PBEsol on HSE06 geometries gives N on O's site in α-quartz SiO2 in P3221 (charge 0, spin 1/2, about C1 symmetry, nucleus: Si with 3 O at 1.61 to 1.62 Å and 1 N at 1.70 Å, 1.7 Å from the atom with the most spin, mean of 2 alike) a net spin on the atom (in its Voronoi cell) of 0.008 electrons.